- monoclinic Mo2S2SeTe [Cm, monoclinic], -1% (100) biaxial strain: rVV10 theoretical band gap 0.6 eV
- rhombohedral ZnTiO3 [R3c, rhombohedral], cell parameters taken from ZnSnO3: WC theoretical band gap 3.0 eV; vs expt.: unstrained ZnTiO3 (R-3): band gap = 3.06 eV
- tetragonal Al3BP4 [P-4m2, tetragonal], cell parameters taken from Ga3BP4: DFT-HSE06 theoretical band gap 1.7 eV
- cubic Rb2NaCaF6 [Fm-3m, cubic]: HISS (remark: doubtful: a missing or small moment may come from starting with too little spin, or none) theoretical band gap 0.0 eV
- tetragonal Rb2CaMgBi2 [P-4m2, tetragonal]: DFT-HSE06 theoretical band gap 1.1 eV
- orthorhombic SiS2 [Ibam], -1.5% uniaxial strain along [100]: DD-RSH-CAM theoretical band gap 5.1 eV
- tetragonal AgZn2GaSe4 [I-42m, tetragonal], [110] axis strained uniaxially by -1.2%: DFT-HSE06 theoretical band gap 1.8 eV
- tetragonal ordered Mg0.5Zn0.5O [P4/mmm, tetragonal], [110] axis strained uniaxially by +3%: DFT-r2SCAN theoretical band gap 2.1 eV; vs expt.: Mg0.5Zn0.5O (alloy): band gap = 4.5 eV (film, metastable solid solution)
- hexagonal Zr2BTe [P63/mmc, hexagonal]: DFT-HSE06 theoretical band gap 0.0 eV
- orthorhombic RbHS [Cmcm, orthorhombic]: DFT-PBEsol theoretical band gap 2.9 eV
- monoclinic CuAgB2S2Se2 [C2, monoclinic], (010) biaxial strain, ε∥ = +1.6%, ε⊥ = 0: DFT-r2SCAN theoretical band gap 2.0 eV
- WMoSi [Pmmn]: DFT-HSE06 theoretical band gap 0.0 eV
- 4H-ZnS, [1-100], [11-20] shear strain component = +2.25%: DFT-HSE06 theoretical band gap 3.4 eV; vs expt.: unstrained ZnS (4H, P63mc): band gap = 3.85 eV
- D03 Fe3Ga [Fm-3m, cubic]: PBEsol+DMFT theoretical band gap 0.0 eV
- hexagonal YHfPt4Ga2 [P-6m2, hexagonal]: BEEF-vdW theoretical band gap 0.0 eV
- cubic InCdF3 [Pm-3m, cubic], cell parameters taken from InZnF3: vdW-DF-cx theoretical band gap 2.9 eV
- monoclinic CuInO2 [C2/m, monoclinic]: DFT-HSE06 theoretical band gap 1.7 eV
- orthorhombic TaNi3 [Fmmm, orthorhombic]: SCAN theoretical band gap 0.0 eV
- wurtzite CdO [P63mc, hexagonal]: DFT-r2SCAN theoretical band gap 0.2 eV; vs expt.: CdO (phase not stated): band gap = 0.84 eV (100 K, indirect, thermoreflectance)
- rhombohedral Ag4CaAs2 [R-3m, rhombohedral]: TM theoretical band gap 0.0 eV
- cubic Be3HgTe4 [P-43m, cubic], +3% (110) biaxial strain: DFT-HSE06 theoretical band gap 1.6 eV
- cubic ScNi4Cu [F-43m, cubic], at 2 GPa: WC theoretical band gap 0.0 eV
- trigonal Sc3GeTe2 [P-3m1, trigonal]: HISS+SOC theoretical band gap 0.0 eV
- cubic CsO4Br [F-43m, cubic], cell parameters taken from CsO4Cl: DFT-HSE06 theoretical band gap 5.7 eV